{"formula": "Si(100)-(2×1):H with one H per dimer atom versus amorphous SiO2 with 4.1 OH nm⁻²", "case": "initial uptake of trichloro(cyclopentadienyl)hafnium with no inhibitor, 10 Pa precursor partial pressure", "xc": "transition-state theory on ωB97M-V//r²SCAN+rVV10 (no better than guessing on published processes)", "remark": "r2SCAN+rVV10 missed its lab check on sticking probabilities; first steps on ideal surfaces, not a film's selectivity; one patch of a glass that a learned potential made; the limits are for a further step that takes 1 s or no time; the slab has a lower form; this approach missed its lab check on selectivity; uptake on H-terminated Si may be too low; uptake on SiO2 may be too low", "lower limit of log10 of the uptake rate on H-terminated Si over that on SiO2 (150 °C)": -21.6, "lower limit of log10 of the uptake rate on H-terminated Si over that on SiO2 (250 °C)": -19.8, "lower limit of log10 of the uptake rate on H-terminated Si over that on SiO2 (350 °C)": -18.6, "upper limit of log10 of the uptake rate on H-terminated Si over that on SiO2 (150 °C)": -12.2, "upper limit of log10 of the uptake rate on H-terminated Si over that on SiO2 (250 °C)": -9.7, "upper limit of log10 of the uptake rate on H-terminated Si over that on SiO2 (350 °C)": -8.0}